compound; symmetry; functional; remark; highest zone-center phonon frequency [cm-1]
CaPt4Sn2Y; P-6m2, #187; PET-MAD-S 1.6 (machine-learned potential); without LO-TO splitting; 222
Ag2Al2Cu; Imm2, #44; GGA-PBEsol; without LO-TO splitting; 314
CaIrO4; P21/c; MACE-MPA-0 (machine-learned potential); without LO-TO splitting; 715
Pb5STe4; R-3m, #166; PET-OMat-S (machine-learned potential); without LO-TO splitting; 188